DFT results

According to DD-RSH-CAM, Ag on Ti's site in rhombohedral BaTiO3 in R3m has a nearest-neighbour Ag–O distance, charge state 0 of 1.98 Å, an off-center displacement of Ag (charge state 0) of 0.18 Å, a nearest-neighbour Ag–O distance, charge state -1 of 2.11 Å, an off-center displacement of Ag (charge state -1) of 0.13 Å, a nearest-neighbour Ag–O distance, charge state -2 of 2.15 Å and an off-center displacement of Ag (charge state -2) of 0.12 Å.
According to DD-RSH-CAM, silver on the zirconium site in zircon (ZrSiO4) (remark: this charge state isn't settled) has a nearest-neighbour Ag–O distance, charge state +1 of 2.00 Å, an off-center displacement of Ag (charge state +1) of 0.41 Å, a nearest-neighbour Ag–O distance, charge state -1 of 2.13 Å, an off-center displacement of Ag (charge state -1) of 0.33 Å, a nearest-neighbour Ag–O distance, charge state -2 of 2.20 Å and an off-center displacement of Ag (charge state -2) of 0.00 Å.
At the DD-RSH-CAM level, silver on the magnesium site in MgZnO2 in Pmc21, No. 26 (chemically ordered alloy) shows a nearest-neighbour Ag–O distance, charge state +2 of 2.10 Å, an off-center displacement of Ag (charge state +2) of 0.01 Å, a nearest-neighbour Ag–O distance, charge state +1 of 2.07 Å, an off-center displacement of Ag (charge state +1) of 0.19 Å, a nearest-neighbour Ag–O distance, charge state 0 of 2.06 Å and an off-center displacement of Ag (charge state 0) of 0.12 Å.
According to HSE06 hybrid DFT, interstitial Ag in PbZrO3 in Pbam has a nearest-neighbour Ag–O distance, charge state +3 of 1.99 Å, a nearest-neighbour Ag–O distance, charge state +1 of 2.19 Å and a nearest-neighbour Ag–O distance, charge state -1 of 2.36 Å.